DFT results

## GeBi<sub>2</sub>Te<sub>4</sub>, ultrathin sheet, +2% uniaxial strain along a shortest lattice vector
PET-MAD-S 1.6 (machine-learned potential) results
elastic strain energy: 2.001 meV/atom
σ<sub>2D</sub> (uniaxial, tensile positive): 1.353 N/m